formula; space group; case; method; remark; result
ZnInGaO4; R3m; Fe on Ga's site, ordered model, charge +1, 4 unpaired electrons, no free-carrier scattering, 1e20 defects/cm³; r2SCAN + T-matrix and Boltzmann transport; "this method missed its lab check on dopants that give free carriers; leaves out scattering by the defect's spin or reorientation; the change in the bonds probably reaches beyond the atoms calculated; the real, disordered material conducts heat much less well"; "average phonon-defect relaxation rate 1/τ at 0.5 THz, mass mismatch only 0.00022 ns⁻¹; average phonon-defect relaxation rate 1/τ at 1 THz, mass mismatch only 0.0035 ns⁻¹; average phonon-defect relaxation rate 1/τ at 1.5 THz, mass mismatch only 0.018 ns⁻¹; average phonon-defect relaxation rate 1/τ at 2 THz, mass mismatch only 0.055 ns⁻¹; average phonon-defect relaxation rate 1/τ at 3 THz, mass mismatch only 0.11 ns⁻¹; average phonon-defect relaxation rate 1/τ at 4 THz, mass mismatch only 0.56 ns⁻¹"
GaN (wurtzite), Lu content 16.7% of cation sites; -; (0001)-oriented film at -2% biaxial strain, single Ga₄₀Lu₈N₄₈ special quasirandom structure; PBEsol; not checked against measurements; electromechanical coupling coefficient k_t² 1.7 %
amorphous SiO₂ with 4.1 OH groups per square nanometer; -; "reaction O-H* + (O)2ZrCl2* → (O)3ZrCl* + HCl (later ligand exchange; following O-H* + ZrCl4 → O-ZrCl3* + HCl and then O-H* + O-ZrCl3* → (O)2ZrCl2* + HCl; the grafted Zr is bonded to two O and one OH of the surface), surface cell area 1.45 nm²"; ωB97M-V//r2SCAN+rVV10 with a CCSD(T) cluster correction; "not checked against measurements; one patch of a glass that a learned potential made"; "net reaction energy to the desorbed, separated products 1.22 eV; reaction energy to the adsorbed products, before desorption 0.71 eV; desorption energy of the volatile product 0.51 eV"
Si(100)-(2×1), with one H on each dimer atom; -; "reaction Si-H* + MoO2Cl2 → Si-MoO2Cl* + HCl at a full inhibitor layer of butylphosphonic acid (bound by BuPO3H2 + H* → PC4H10O3* + H2; 5.1 per nm²), less one molecule per cell,, 1.18 nm² cell, gas at 10 Pa"; transition-state theory on rev-vdW-DF2//r2SCAN+rVV10; "not checked against measurements; a higher saddle may lie on the way; from a constrained structure, not a true saddle; the true top may be higher; with estimated vibrations"; log k (base 10, k in s⁻¹) for the surface reaction from the adsorbed state at 400 °C -7.5
bimolecular gas-phase exchange reaction SiH₃N(CH₃)₂ + Al(CH₃)₃ → SiH₂(CH₃)(N(CH₃)₂) + AlH(CH₃)₂; -; -; ωB97X-D3(BJ); -; "Δ‡S at 298 K and 1 bar (singlet PES, referenced to separated reactants) -197.4 J/(mol K); zero-point energy correction to the activation enthalpy from separated reactants (singlet pathway) 14.5 kJ mol⁻¹"
TiN(111) with 1 ML O on the next N sites, H on 1/3 of the O, and adsorbed O₃; -; undissociated, 1.08 molecules/nm²; r2SCAN+rVV10; "not checked against measurements; an idealized termination; at best metastable, as a reacted form is lower in r2SCAN+rVV10; a bond of the surface opens"; E_slab+ads − E_slab − E_ads,free -3.77 eV
bare Ru(0001); -; ordered monolayer of the carboxylic acid C13H26O2 (R-COOH → RCOO* + ½ H2, R = dodecyl), 5.29 molecules per nm², 1 per cell; r2SCAN+rVV10 on rev-vdW-DF2 geometries; "this kind of calculation missed its lab check; such changes were mostly too negative"; overlayer-induced change in work function ΔW -1.91 eV
amorphous mixed oxide of indium, gallium and zinc in the atomic proportions 3:1:2; -; "O atom (bonded to 3 In and 1 Zn; 3.89 Å from the defect) at interstitial H (charge -1; as a hydroxyl; nearest metals In at 2.3 Å, In at 2.4 Å, In at 2.4 Å, In at 2.8 Å and In at 2.9 Å)"; LAK on r2SCAN geometries; "such values missed their lab check; a learned potential made the glass; it may ionize in a larger cell; metals trap two of the electrons, and in HSE06 such forms are almost never as stable as charge +1"; ¹⁷O quadrupole coupling constant (C_Q) -2.08 MHz
NbAl3; I4/mmm; (213) surface, outer planes as cut: Al/Al/Al/Nb at depths of 0.0/0.4/0.7/1.1 Å, axes: 3.8 × 3.8 × 8.6 Å; RPBE//rev-vdW-DF2; not checked against measurements; surface energy σ (at mid-range chemical potentials) 1.74 J/m2
*CH₃C(CH)CH₃ → *CH₃C(C)CH₃ + *H over Ni(111); -; -; r2SCAN+rVV10//rev-vdW-DF2; the same calculation in rev-vdW-DF2 missed its lab check; energy barrier for the surface reaction from the adsorbed initial state 0.33 eV
SiCl₄ on anatase TiO₂(101) with a fluorinated surface of 5.2 terminal F and 5.2 bridging F per nm²; -; undissociated, 0.86 molecules/nm²; r2SCAN+rVV10; -; "shortest non-bonded adsorbate Cl to surface Ti distance 4.16 angstrom; largest Δd(Si-Cl) on adsorption 0.004 angstrom"
Rh(cod)Cp adsorbed on Rh(211); -; cod: 1,5-cyclooctadiene; rev-vdW-DF2; -; "shortest bond from adsorbate Rh to surface Rh 2.70 angstrom; shortest adsorbate-to-substrate C–Rh bond distance 2.04 angstrom; longest intra-adsorbate Rh-C bond length 2.23 angstrom; maximum C–C bond distance in the adsorbate 1.54 angstrom"
HfZrO₄ (hafnium zirconium oxide); Pc; Geᵢ diffusion, an ordered alloy, path: the lowest for long-range travel along one line, charge 0; PBEsol; "a rival form or path lies close; not checked against measurements"; "minimum eigenvalue of ΔPij = Pij(saddle) − ⟨Pij(ground state)⟩, averaged over orientations, P being the elastic dipole tensor (positive for expansion) -15.7 eV; intermediate principal component of the activation elastic dipole, saddle point minus orientation-averaged ground state (positive if it expands the crystal) 5.9 eV; largest principal value of the saddle-point elastic dipole tensor relative to the orientationally averaged ground-state dipole tensor (positive for lattice expansion) 20.6 eV"
OH-terminated m-HfO₂(1̄11) (terminal OH: 2.3 nm⁻², bridging OH: 2.3 nm⁻²); -; Mo atom (bonded to 6 F, and to 2 O of the surface) of intact adsorbed MoF6, surface concentration Γ = 0.76 nm⁻²; PBEsol ΔSCF on r2SCAN+rVV10 geometries; "its lab check passed, but had no case like this; partly dissociated, with a bond stretched by over 18%; its calibration, in a metal, may not carry over; less sure, as electrons probably drifted into a level that the hole pulls down; functionals disagree widely; less sure for a transition metal in a compound"; Mo 3d5/2 core ionization energy (relative to the vacuum level of the surface with no adsorbate, calibrated using one experimental peak) 239.00 eV
m-ZrO₂; -; Hᵢ-F_O complex, charge +1, spin 1/2, on the O site with 3 Zr at a mean 2.09 Å, about C1 symmetry, nucleus: Zr with 7 O at 2.05 to 2.25 Å, 3.34 Å from the atom with the most spin; DD-PBE0 on HSE06 geometries; this charge is never the stable one; net spin within the atom's Voronoi cell 0.027 electrons
Si₂H₆ adsorbed on the Ir(111)(2×2)-O surface with O in fcc hollows at 1/4 ML; -; coverage 0.98 per nm², reacted: split into SiOH (with O from the surface, on Ir), 4 × H (on Ir) and SiH (on Ir and O), 4 Si-H and 1 Si-Si bonds opened; rev-vdW-DF2; -; shortest Si(adsorbate)-Ir(surface) bond length 2.37 angstrom
reaction MoH2(Cp)* → MoH(Cp)* + H* on Mo(110); -; -; harmonic transition-state theory on rev-vdW-DF2; this method missed its lab check on barriers; "decadic logarithm of the forward rate coefficient in s⁻¹ at 200 °C 9.8; decadic logarithm of the forward rate coefficient in s⁻¹ at 300 °C 10.4; decadic logarithm of the forward rate coefficient in s⁻¹ at 400 °C 10.9; log10 kb (s⁻¹ per site, unit coverages) at 300 °C 8.5"
rutile TiO2 with 2 Al for Ti and 1 O vacancy in 8 formula units; -; lowest arrangement found, (001) film at +1% biaxial strain, space group Cm, the ideal rutile cell's axes a ≤ b; PBEsol on r2SCAN+rVV10 geometries; not checked against measurements; "a-axis Born effective charge averaged over the O atoms -2.49 e; ⟨Z*bb⟩ of O -2.49 e; average Born effective charge of O along the c axis -3.02 e"
uncovered Ru(0001) vs. NH₂/NH-terminated amorphous Si₃N₄ (4.3 and 4.3 per nm² respectively); -; "initial uptake of bis(ethylcyclopentadienyl)ruthenium after the inhibitor acetic acid (100 Pa; a full layer wherever it stays), p_precursor = 10 Pa"; transition-state theory on rev-vdW-DF2//r2SCAN+rVV10 (no better than guessing on published processes); "this method missed its lab check on sticking probabilities; first steps on ideal surfaces, not a film's selectivity; one patch of a glass that a learned potential made; the slab has a lower form; this approach missed its lab check on selectivity; uptake on Ru(0001) is rough; uptake on Si3N4 may be too low"; "log10 of the uptake rate ratio of Ru(0001) to Si₃N₄ at 150 °C -11.2; log10 of the uptake rate ratio of Ru(0001) to Si₃N₄ at 250 °C -9.1; log10 of the uptake rate ratio of Ru(0001) to Si₃N₄ at 350 °C -7.6"
W(110) with a terrace O density of 8.0 per nm²; -; etch step *WO + *O → WO2(g) (the W is an adatom, and takes O from the terrace), surface unit cell of 1.13 nm²; transition-state theory on RPBE//r2SCAN+rVV10; "not checked against measurements; the products lie above the transition state"; "log10(k/s⁻¹) for barrier crossing at 25 °C 6.6; log10(k/s⁻¹) for barrier crossing at 250 °C 9.1; log10(k/s⁻¹) for barrier crossing at 600 °C 10.4"
isolated system of one neutral vanadium atom and one neutral lead atom; -; lowest-lying state found, central collision (b = 0), energy in the centre-of-mass frame; scalar-relativistic PBE0; not checked against measurements; "closest-approach distance at 300 eV 0.893 angstrom; closest-approach distance at 1000 eV 0.654 angstrom; closest-approach distance at 3000 eV 0.4683 angstrom"
GaMe3 adsorbed on 4H-SiC(0001), with one H on each top Si atom; -; undissociated, 1.02 molecules/nm²; r2SCAN+rVV10; -; "adsorbate net charge from Bader analysis -0.02 e; vacuum level shift ΔE_vac due to adsorption 0.08 eV"
otherwise clean GaAs(110); -; "reaction PH3(g) + CH3* → PH2* + CH4(g) (exchange with a surface group; the molecule's H atom bonds to the surface group's C atom, and the rest of the molecule stays on the surface) at a surface Ga atom, a neighbouring As bears H, 1.35 nm² cell"; RPBE//r2SCAN+rVV10; not checked against measurements; "Ea from the adsorbed state 1.24 eV; ETS − E(separated reactants) 1.03 eV; barrier for the back reaction of the adsorbed products 1.52 eV"
gas-phase dissociative electron attachment e⁻ + TaF5(OMe2) → TaF4(OMe2)⁻ (as loosely held pieces) + F; -; -; r2SCAN-D4//ωB97X-D3(BJ); not checked against measurements; thermochemical threshold at 0 K 5.29 eV